Calculated properties

CuAl2 (space group I4/mcm, tetragonal), oxygen atoms inserted at random interstitial positions, 2.9 per 100 lattice sites
functional: GGA-PBEsol
calculated density: 4.50 g/cm3
(V − V_perfect)/V_perfect at equal number of lattice sites (uncertainty ≥ 0.5 pp): 1.2 %